Crystal  System  Functional  Remark  Isotropic elastic dipole in charge state +3 with the Fermi level at the VBM (positive for lattice expansion) [eV]
3C-gallium phosphide  Ga_i center, lowest-energy structure taken separately for each charge  DD-r2SCAN  not checked against measurements  13.5